DFT results

rhombohedral barium metatitanate (No. 160), Au_i center / HSE06 hybrid DFT (remark: a lower state may be missing; spin-orbit coupling matters here, and is left out; less sure for a partly filled d or f shell; the host's gap is unsure; this method missed its lab check) / trap level Et − Ev (+1/+3) 2.34 eV / trap depth Ec − Et (+1/+3) 1.81 eV
Al(CH3) adsorbed on Al/Ru-terminated RuAl(110) / r2SCAN+rVV10//rev-vdW-DF2 (remark: the same calculation in rev-vdW-DF2 missed its lab check; the slab's lower magnetic state isn't used) / formation energy referenced to solid Al and gas-phase CH4 and H2 -1.01 eV
polar orthorhombic Hf0.5Zr0.5O2(111) thin film (space group Pca2_1) with iridium (111) top and bottom electrodes shorted together, 6 cation planes thick, ordered alloy, fcc Ir strained to fit the film, abrupt single-domain model, polarization counted from cubic fluorite, with 1/2 O removed and 1/2 N added for each outermost cation at its top interface, at the bottom electrode / RPBE on r2SCAN+rVV10 geometries (remark: the same calculation in r2SCAN+rVV10 missed its lab check; includes any change in the interface's bonding) / ΔΦB for electrons (P away from electrode − P toward electrode) -0.18 eV
hexagonal boron nitride, (Be_B + C_N) complex, at the measured lattice, charge +1, spin 1/2, about Cs symmetry, nucleus: B with 3 N at 1.44 to 1.46 Å, 1.46 Å from the atom with the most spin, mean of 2 alike, the higher in isotropic coupling's size of 2 such / PBEsol on HSE06 geometries / a_iso(¹¹B) -8.15 MHz / ¹¹B anisotropic hyperfine constant b (A∥ = a + 2b) 2.46 MHz / CQ(¹¹B) 3.53 MHz / ∫(ρ↑ − ρ↓) dV over the atom's Voronoi cell 0.005 electrons